First-principles data

| crystal | space group | case | theory | result |
|---|---|---|---|---|
| Ag₄TiSe₄ | I-42m | - | r2SCAN meta-GGA | calculated direct band gap 1.636 eV |
| NiAs-type barium monoxide | - | biaxially strained by -1% in the (11-20) plane | HSE06 hybrid DFT | volume per atom 20 A^3/atom |
| SnMo₂CGe₂ | I-4m2 | - | HSE06 hybrid DFT | DOS within ~0.2 eV of E_F 0.410 states/eV per atom |
| SrCu₂SiSe₄ | I-42m | - | r2SCAN+rVV10 | calculated direct band gap 1.030 eV |
| ZnTe | P6422 | -1.6% uniaxial strain along [1-100] | r2SCAN meta-GGA | E_strained − E_unstrained 1.570 meV atom⁻¹; uniaxial stress (+ tensile, − compressive) -1.240 GPa |
| antifluorite dicalcium germanide | - | - | LC-ωPBE | calculated direct band gap 5.090 eV |
| Cd5S2Se3 | R3m | - | M08-HX | calculated band gap 3.8 eV |
| Rb₂CaBr₂I₂ | I4/mmm | - | HSE06 hybrid DFT | frequency of the highest optical mode at Γ in the computed cell 213.4 cm⁻¹ |